DFT results

Calculations on an In atom (neighbours O at 2.09, 2.09, 2.12, 2.13 and 2.30 Å; nearest metal Zn at 3.06 Å; 4.6 Å from the defect) at an O vacancy (charge +1; the missing O was bonded to 2 In, 1 Ga and 1 Zn; nearest metals Zn at 1.7 Å, Ga at 1.9 Å, In at 2.3 Å, In at 2.7 Å and Zn at 3.8 Å) in amorphous InGaZnO4 of low density (5.53 g/cm³) with r²SCAN (remark: not checked against measurements; a learned potential made the glass; this method's Ga and In couplings were 30 to 70% too small in two measured radicals; the isotropic part lacks core polarization; this form is never the stable one in HSE06) yield an isotropic ¹¹⁵In hyperfine coupling of 64.1 MHz, a principal ¹¹⁵In hyperfine value (smallest in size) of 62.9 MHz, a principal ¹¹⁵In hyperfine value (middle in size) of 63.4 MHz and a principal ¹¹⁵In hyperfine value (largest in size) of 66.2 MHz.
With PBEsol on r²SCAN+rVV10 geometries, we obtain for rutile TiO<sub>2</sub> with 2 Ti replaced by Dy and 1 oxygen vacancy in a supercell of 12 formula units (lowest arrangement found, stress-free, space group P1, the ideal rutile cell's axes a ≤ b) (remark: this method missed its lab check; the rutile cell is partly reconstructed; the rutile cell can't hold a distortion that may lower it) an optical permittivity along a of 5.83, an optical permittivity along b of 5.87 and an optical permittivity along c of 6.50.
With r²SCAN, we obtain for a strontium–nitrogen defect pair (Sr<sub>Hf</sub>–N<sub>O</sub>) in monoclinic hafnium oxide (charge +2, at a 3-fold site of O, C1 symmetry) a bond length N-O (the shortest at the defect, 96-site cell, one k-point) of 1.334 Å and a net spin moment of 1 μB.
With r²SCAN, we obtain for an O atom (bonded to 2 In and 1 Ga; 3.53 Å from the defect) at interstitial H (charge -1; as H on metal; nearest metals In at 1.8 Å, In at 2.1 Å, In at 3.1 Å, In at 3.5 Å and In at 3.7 Å) in a-InGaO (In:Ga = 3:1) (remark: not checked against measurements; a learned potential made the glass; usually not the lowest form at this charge; without the cell's charged background, about 0.2 eV higher per unit of positive charge; with the core hole its sign may differ) an initial-state O 1s binding-energy shift (relative to its element's mean in the defect-free film) of -0.57 eV and an initial-state O 1s binding-energy shift (relative to the same atom without the defect) of 0.00 eV.
Calculations on one Kr atom in organosilicate glass (SiCOH) with 25% of the bridging O atoms replaced by CH<sub>2</sub> (Si<sub>32</sub>C<sub>16</sub>O<sub>48</sub>H<sub>32</sub> supercell) (at one cell's bottleneck, in a ring of 10 Si, 3 C and 7 O atoms, centred 1.6 Å from the nearest atom of the undisturbed glass, closest contact Kr to H 2.42 Å) with transition-state theory on r²SCAN+rVV10 (remark: not checked against measurements; the glass is a bond-switching model; may hold only below about 10^5 Pa; uncertain by an order of magnitude or more; a real film may be far more permeable) yield a log10 of the permeability in mol/(m s Pa) (that cell's, dilute gas, 25 °C) of -39.6.
With r²SCAN+rVV10, we obtain for a lone Ni adatom at a square-microfaceted A step on Co(0001) (remark: this method missed its lab check on barriers) a hopping barrier on the upper terrace of 0.087 eV, a hopping barrier along the step's foot of 0.409 eV, a barrier for descending the step by a hop, from its upper edge of 0.702 eV, a Ehrlich-Schwoebel barrier by a hop (descent saddle less terrace saddle) of 0.705 eV, a barrier for descending the step by exchange, from its upper edge of 0.169 eV and a Ehrlich-Schwoebel barrier by exchange (descent saddle less terrace saddle) of 0.172 eV.
With r²SCAN with HSE06 band edges, we obtain for a molybdenum interstitial defect (Mo<sub>i</sub>) in ordered Sc<sub>0.125</sub>Al<sub>0.875</sub>N [No. 8] (an ordered alloy) (remark: a lower state may be missing; less sure for a partly filled d or f shell; an unsure finite-size correction; the host's gap may be too narrow) a transition level above valence band (+3/+2) of 2.01 eV, a transition level below conduction band (+3/+2) of 3.33 eV, a transition level above valence band (+2/+1) of 2.77 eV and a transition level below conduction band (+2/+1) of 2.58 eV.
Calculations on the reaction Sr* + 2 F* + Hacnac(g) → Sr vacancy + SrF(acnac)(g) + HF(g) (acnac = 4-iminopent-2-en-2-olate) at a top Sr atom (originally bonded to 7 F) on SrF<sub>2</sub> surface with (111) orientation (1.29 nm² cell) with ωB97M-V//r²SCAN+rVV10 (remark: r2SCAN+rVV10 missed its lab check on which materials etch) yield an overall reaction energy per atom removed of 6.76 eV.
Calculations on TiN(111) with a full layer of O in place of the next N layer, with adsorbed SiF<sub>4</sub> (coverage 1.08 per nm², intact) with r²SCAN+rVV10 (remark: an idealized termination) yield a net Bader charge on the adsorbate of -0.02 e and a work function change on adsorption of 0.05 eV.
With r²SCAN+rVV10, we obtain for wurtzite AlN with 8.33% Ca and 8.33% Ti on the cation sublattice ((0001) film at +2% biaxial strain, one quasi-random Al40Ca4Ti4N48 cell) (remark: not checked against measurements) a longitudinal sound speed along c at open circuit of 9.51 km/s.
Calculations on Ga–O bond scission in Ga(OH)<sub>2</sub>(H<sub>2</sub>O)–OIn(OH)<sub>2</sub>(H<sub>2</sub>O) (cluster model of In-, Ga-, Zn- or Sn-based oxides like IGZO or ITO) by HCl in water (3 further explicit waters, etchant at 1 mol/L, its parts already together, a path on which the metal first binds the new group) with r²SCAN-D4/SMD//B3LYP-D4 (remark: this method missed its lab check; rough, as its top isn't a saddle; the metal has fewer neighbors than in many solids, so may react far more easily than its film; the metal may hold too few waters; ωB97M-V's barriers on metals are below measured ones; forms with a further bridge, which can be much lower, were left out) yield a Gibbs energy barrier at 25 °C (largest rise from the reactants or any minimum reached first) of 29.6 kJ/mol and a log10 of the Eyring rate per bond in s⁻¹ (25 °C, 1 mol/L of preassociated etchant) of 7.6.
With rev-vdW-DF2, we obtain for the reaction AlHBr2* → AlBr2* + H* on Al/Sc-terminated Al3Sc(111) (remark: this method puts whole depositions too far uphill) a reaction energy (each species adsorbed separately) of -0.25 eV.
With transition-state theory on ωB97M-V//r²SCAN+rVV10, we obtain for (cyclopentadienyl)trimethoxohafnium adsorbed on OH-terminated amorphous TiO<sub>2</sub> (4.1 OH nm⁻²) (1.46 nm² cell, gas at 10 Pa) (remark: not checked against measurements; one patch of a glass that a learned potential made) a log10 of the equilibrium fractional coverage by the intact molecule, ignoring reactions (250 °C) of 0.0.
With scalar-relativistic LDA, we obtain for the calcium–zinc neutral-atom pair in isolation (lowest electronic state found, relative to the separate atoms) (remark: not checked against measurements) an interaction energy (1.1 Å apart) of 55.98 eV, an interaction energy (1.2 Å apart) of 37.13 eV, an interaction energy (1.3 Å apart) of 25.01 eV, an interaction energy (1.4 Å apart) of 17.24 eV, an interaction energy (1.5 Å apart) of 12.21 eV and an interaction energy (1.6 Å apart) of 8.885 eV.
Calculations on a single N-for-O substitution in amorphous-phase Ga<sub>2</sub>O<sub>3</sub> (at an O site originally bonded to Ga at 1.79 Å, Ga at 1.86 Å, Ga at 1.98 Å) with HSE06 (relaxed in HSE06) (remark: a learned potential made the glass; not checked against measurements, and a related check on crystals missed; the RPA puts such levels lower in energy; one site in one model) yield a transition level below conduction band (+1/-1) of 1.83 eV.
Calculations on a ruthenium interstitial defect (Ru<sub>i</sub>) in cuprite cuprous oxide with HSE (remark: the guest may have taken a host atom's site) yield a distance from the Ru atom to its nearest neighbour, O (charge +1) of 1.97 Å and a distance from the Ru atom to its nearest neighbour, O (charge 0) of 1.96 Å.
With a collision-limit estimate on PBE0-D3(BJ), we obtain for the gas-phase reaction Ga(NEtMe) → Ga + NEtMe (remark: not checked against measurements) a log10 of an upper bound on the high-pressure rate constant in s⁻¹ (200 °C) of -15.5, a log10 of an upper bound on the high-pressure rate constant in s⁻¹ (300 °C) of -9.9 and a log10 of an upper bound on the high-pressure rate constant in s⁻¹ (400 °C) of -5.9.
With ωB97M-V//ωB97X-D3(BJ), we obtain for the gas-phase dissociation Hf(NH2)3(NMe2)⁺ → Hf(NH2)3⁺ + NMe2 (remark: not checked against measurements) a dissociation energy at 0 K of 2.62 eV.
Calculations on heavily In-doped Si<sub>3</sub>Ge (P-4m2) with 6.25% substitution on the Ge sublattice (7.5×10²⁰ cm⁻³) (ordered alloy, periodic array of neutral dopants, at the undoped r2SCAN lattice, no spin-orbit coupling) with LAK on r²SCAN geometries (remark: not checked against measurements) yield a dopant scattering potential for holes (rms matrix element times cell volume, between states 0.57 Å⁻¹ apart and 0.32 eV from the band edge) of 150 eV Å³.
Calculations on homoepitaxial Cu cluster of 2 atoms on Cu(100) (lowest form found, unreacted with the surface) with GGA-PBEsol (remark: the same calculation in r2SCAN+rVV10 missed its lab check) yield a binding energy per atom against isolated adatoms (positive if bound) of 0.19 eV, an energy to detach one atom as an isolated adatom of 0.37 eV, an energy per atom relative to the bulk metal of 0.53 eV and a binding energy per atom against free atoms (positive if bound) of 3.55 eV.
Calculations on SiH<sub>3</sub>SiH<sub>2</sub>(ads) → SiH<sub>3</sub>(ads) + SiH<sub>2</sub>(ads) on ZrSi<sub>2</sub>(021) (Si termination, axis order c < a < b) with rev-vdW-DF2 yield a Si-Si distance in the transition state (breaking bond) of 2.69 Å, a magnitude of the transition state's imaginary frequency (rigid slab) of 214 cm-1, a net Bader charge on the adsorbate in the transition state of -0.38 e and a zero-point correction to the forward barrier of -0.05 eV.
With rev-vdW-DF2, we obtain for H-precovered Mo(110) (10.7 H per nm²) with adsorbed MoO<sub>2</sub>Br<sub>2</sub> (1.12 nm² cell) (remark: this method missed its lab check on clean surfaces; it may split as it lands) an adsorption energy (negative if bound) of -4.37 eV and a change in adsorption energy from the clean surface (positive if weaker) of 1.06 eV.
With harmonic transition-state theory on rev-vdW-DF2, we obtain for the elementary step cyclo[C(C)CHCHCHCH]* + O* -> cyclo[C(C)CCHCHCH]* + OH* on the Ir(111) surface (remark: this method missed its lab check on barriers) a log10 of the forward rate constant in s⁻¹ (200 °C, per site at unit coverages) of -2.6, a log10 of the forward rate constant in s⁻¹ (300 °C, per site at unit coverages) of 0.3, a log10 of the forward rate constant in s⁻¹ (400 °C, per site at unit coverages) of 2.4 and a log10 of the backward rate constant in s⁻¹ (300 °C, per site at unit coverages) of 4.6.
With r²SCAN+rVV10, we obtain for one Ne atom in B- and P-doped silica glass with B:P:Si = 3:2:14 (simulated as Si<sub>28</sub>B<sub>6</sub>P<sub>4</sub>O<sub>75</sub>) (at one cell's bottleneck, in a ring of 7 Si, 1 B, 3 P and 11 O atoms, centred 2.42 Å from the nearest atom of the undisturbed glass, closest contact Ne to O 2.53 Å, at the transition state) (remark: the glass is a bond-switching model) a harmonic wavenumber of the guest with the glass held still (highest mode) of 220 cm-1 and a harmonic wavenumber of the guest with the glass held still (2nd highest mode) of 130 cm-1.